Task: estimate the r2SCAN+rVV10 result for an AlInAs2(100) [zincblende (110)]/copper(I) sulfide (101) stack.
Answer: interfacial work of separation 0.955 J m-2, shortest distance across the interface 2.29 Å and dipole potential step across the interface 0.0604 eV

Task: estimate the r2SCAN+rVV10 result for a molybdenum disilicide (110)/AlTi4N3(0001) stack.
Answer: interfacial work of separation 4.97 J m-2, shortest distance across the interface 2.47 Å and contact potential difference -0.709 eV

Q: What does r2SCAN+rVV10 give for a SrNiF6(11-20)/sodium yttrium sulfide (0001) stack?
A: The interfacial work of separation is 0.854 J m-2, the shortest distance across the interface is 2.18 Å and the dipole potential step across the interface is 3.91 eV.

Q: What does r2SCAN+rVV10 give for a titanium nitride (100)/potassium hexachloropalladate(IV) (100) stack (remark: this method failed a lab check: work of separation)?
A: The interfacial work of separation is 0.538 J m-2.

Q: What does r2SCAN+rVV10 give for a Ti3AlC(100)/gold(111) stack, fit 4?
A: The interfacial work of separation is 3.12 J m-2, the shortest distance across the interface is 2.51 Å and the contact potential difference is -1.52 eV.

Q: What does r2SCAN+rVV10 give for the anti-CdI2-type tantalum hemicarbide (01−11)–gold(001) interface?
A: The interfacial work of separation is 3.33 J m-2, the adhesion work (no more than twice the surface energy of the metal) is 2.79 J m-2, the equilibrium contact angle is 0 deg and the interface spacing is 2.00 Å.

Q: What does r2SCAN+rVV10 give for a platinum(100)/neodymium disulfide (010) stack, fit 3 (remark: this method failed a lab check: work of separation)?
A: The interfacial work of separation is 2.13 J m-2.

Q: What does r2SCAN+rVV10 give for a copper(110)/magnesium boron nitride (10-12) stack (remark: this method failed a lab check: work of separation)?
A: The interfacial work of separation is 1.58 J m-2.

Task: estimate the r2SCAN+rVV10 result for a CaMg2As2(10-11)/indium monosulfide (010) stack.
Answer: interfacial work of separation 0.864 J m-2, shortest distance across the interface 2.38 Å and dipole potential step across the interface -2.19 eV

Task: estimate the r2SCAN+rVV10 result for a V3Sn(111)/TaVO5(010) stack (remark: this method failed a lab check: work of separation).
Answer: interfacial work of separation 2.75 J m-2

Task: estimate the r2SCAN+rVV10 result for a HfRu(111)/titanium disilicide (001) (Fddd) stack.
Answer: interfacial work of separation 4.73 J m-2, shortest distance across the interface 2.27 Å and contact potential difference 0.638 eV

Q: What does r2SCAN+rVV10 give for a PdCu3(100)/lead sulfide (100) stack (remark: this method failed a lab check: work of separation)?
A: The interfacial work of separation is 1.49 J m-2.

Task: estimate the r2SCAN+rVV10 result for P2/c MgWO4(010) on Ibam Ba2ZnAs2(010), fit 2.
Answer: interfacial work of separation 0.988 J m-2, shortest distance across the interface 2.69 Å and dipole potential step across the interface 0.660 eV

Task: estimate the r2SCAN+rVV10 result for R-3m PdCoO2(0001) on Pm-3m KZnF3(100), fit 3 (remark: this method failed a lab check: work of separation).
Answer: interfacial work of separation 1.50 J m-2

Q: What does r2SCAN+rVV10 give for a red lead (110)/Ba2NF(0001) stack?
A: The interfacial work of separation is 0.483 J m-2, the shortest distance across the interface is 2.64 Å and the dipole potential step across the interface is 1.05 eV.

Task: estimate the r2SCAN+rVV10 result for a gold(111)/RbLaS2(10-14) stack, fit 2 (remark: this method failed a lab check: work of separation).
Answer: interfacial work of separation 0.808 J m-2

Q: What does r2SCAN+rVV10 give for a cobalt disulfide (100)/copper(100) stack?
A: The interfacial work of separation is 1.69 J m-2, the shortest distance across the interface is 2.27 Å and the contact potential difference is 0.347 eV.

Q: What does r2SCAN+rVV10 give for a Zn2PN3(100)/hafnium oxide (010) (Pbca) stack?
A: The interfacial work of separation is 2.98 J m-2, the shortest distance across the interface is 1.89 Å and the dipole potential step across the interface is -1.62 eV.

Task: estimate the r2SCAN+rVV10 result for C2/m NbTe2(20-1) on P63/mmc Ru(10-11).
Answer: interfacial work of separation 2.06 J m-2, shortest distance across the interface 2.59 Å and contact potential difference -0.0131 eV

Q: What does r2SCAN+rVV10 give for a Ba2ZrS4(001)/monoclinic bismuth vanadate (010) stack?
A: The interfacial work of separation is 0.992 J m-2, the shortest distance across the interface is 2.71 Å and the dipole potential step across the interface is -1.72 eV.

Task: estimate the r2SCAN+rVV10 result for P213 CoSi(100) on I4/mcm Mo5Si3(100).
Answer: interfacial work of separation 4.26 J m-2, shortest distance across the interface 2.29 Å and contact potential difference 0.278 eV

Task: estimate the r2SCAN+rVV10 result for a BaMg2P2(0001)/barium triselenide (100) stack, fit 2.
Answer: interfacial work of separation 1.08 J m-2, shortest distance across the interface 2.32 Å and dipole potential step across the interface -1.17 eV

Task: estimate the r2SCAN+rVV10 result for a hexagonal molybdenum ditelluride (0001)/iridium trifluoride (0001) stack.
Answer: interfacial work of separation 0.960 J m-2, shortest distance across the interface 2.52 Å and dipole potential step across the interface -2.36 eV

Q: What does r2SCAN+rVV10 give for an Y2BiO2(103)/rhombohedral barium titanate (11-20) stack (remark: this method failed a lab check: work of separation)?
A: The interfacial work of separation is 1.34 J m-2.

Q: What does r2SCAN+rVV10 give for a V3Sb(111)/Bi3Se4(0001) stack?
A: The interfacial work of separation is 2.97 J m-2, the shortest distance across the interface is 2.39 Å and the contact potential difference is -0.774 eV.

Q: What does r2SCAN+rVV10 give for an aluminum carbide (0001)/La4Ti3O12(0001) stack?
A: The interfacial work of separation is 1.30 J m-2, the shortest distance across the interface is 2.07 Å and the dipole potential step across the interface is 1.43 eV.

Q: What does r2SCAN+rVV10 give for a La2Pd2O5(100)/copper indium diselenide (101) stack?
A: The interfacial work of separation is 1.18 J m-2, the shortest distance across the interface is 2.06 Å and the dipole potential step across the interface is -1.52 eV.

Q: What does r2SCAN+rVV10 give for a magnesium titanate (01-12)/silicon(110) stack, fit 2?
A: The interfacial work of separation is 1.47 J m-2, the shortest distance across the interface is 1.70 Å and the dipole potential step across the interface is -1.89 eV.

Task: estimate the r2SCAN+rVV10 result for a dysprosium dihydride (111)/rhodium(111) stack.
Answer: interfacial work of separation 3.36 J m-2, shortest distance across the interface 1.70 Å and contact potential difference -2.26 eV

Task: estimate the r2SCAN+rVV10 result for a neodymium antimonide (100)/NbIr3(100) stack.
Answer: interfacial work of separation 2.90 J m-2, shortest distance across the interface 2.73 Å and contact potential difference -1.05 eV

Q: What does r2SCAN+rVV10 give for a HoHg(100)/potassium bromide (100) stack (remark: this method failed a lab check: work of separation)?
A: The interfacial work of separation is 0.354 J m-2.

Task: estimate the r2SCAN+rVV10 result for Immm CsO(010) on C2/c Bi2Se3O10(11-1).
Answer: interfacial work of separation 0.617 J m-2, shortest distance across the interface 2.18 Å and dipole potential step across the interface -1.58 eV